With HSE06, we obtain for TlInSe2 (R-3m) a calculated band gap of 0.43 eV. Experiment gives TlInSe2 (I4/mcm) a band gap of 1.22 eV (single crystal, 300 K, indirect).
With a learned potential, on slabs that it relaxed and DFT didn't, we obtain for Ge4Re3Te3 (Im-3m) a mean surface energy of the equilibrium shape, from slabs that a learned potential relaxed and DFT didn't of 1.24 J/m², a share of the equilibrium shape on its main form of face, from slabs that a learned potential relaxed and DFT didn't of 90 %, a flatness of the equilibrium shape, from slabs that a learned potential relaxed and DFT didn't of 1, an elongation of the equilibrium shape, from slabs that a learned potential relaxed and DFT didn't of 1 and a sphericity of the equilibrium shape, from slabs that a learned potential relaxed and DFT didn't of 0.96.
Calculations on triclinic As₂O₇W (P1, #1) with r²SCAN+U yield a shear modulus of 18 GPa and a Young's modulus of 44 GPa.
Calculations on 3C-SiC (F-43m) with DD-r²SCANH yield an excess of the least direct gap over the band gap by DD-r2SCANH of 3.51 eV.